| compound | space group | theory | result |
|---|---|---|---|
| HgCd3O4 | Pmn21 | r2SCAN | rms vibrational amplitude of mercury along a single axis at T = 0 K 0.043 Å; rms vibrational amplitude of cadmium along a single axis at T = 0 K 0.044 Å; rms vibrational amplitude of oxygen along a single axis at T = 0 K 0.061 Å |
| Ca₃SbP | Pmmn, #59 | r²SCAN+rVV10 | rms vibrational amplitude of calcium along a single axis at T = 0 K 0.057 Å; rms vibrational amplitude of antimony along a single axis at T = 0 K 0.042 Å; rms vibrational amplitude of phosphorus along a single axis at T = 0 K 0.053 Å |